{"compound": "a-InGaZnO4 (cooling rate 270 K/ps)", "system": "O atom (bonded to 2 In and 1 Ga at 1.82 to 2.18 Å) (the higher in coupling of 2 such), no defects, quench #3", "method": "r2SCAN meta-GGA", "remark": "such values missed their lab check; a learned potential made the glass", "quadrupole coupling C_Q of ¹⁷O [MHz]": 5.34, "field-gradient asymmetry η": 0.51}